Calculated properties

TaO2 [Pbca] was studied in DFT-r2SCAN, where its absorption cross section per unit volume of a small sphere in water from 400 to 700 nm equals 17 μm²/μm³ and its absorption cross section per unit volume of a small sphere in water from 700 to 1350 nm equals 1.7 μm²/μm³.

Within DFT-r2SCAN, La(SeO₃)Cl [Pnma] is found to have a Se–O nearest-neighbor distance of 1.68 Å, a La–O nearest-neighbor distance of 2.35 Å and a La–Cl nearest-neighbor distance of 2.88 Å.

CaIn(BO3)2 [R-3] was studied in DFT-r2SCAN, where its ωp equals 1.51 eV, its vF,rms equals 1.92 ×10⁵ m/s, its resistivity–mean free path product (ρλ) equals 43.1 ×10⁻¹⁶ Ω m², its smallest principal plasma frequency equals 0.36 eV, its ħω_p (max) equals 1.83 eV and its ρ × λ (best axis) equals 29.4 ×10⁻¹⁶ Ω m².

Ba2CaSb2 [P21/c] was studied in r²SCAN+rVV10, where its energy separation between the two highest valence bands equals 0.00 eV.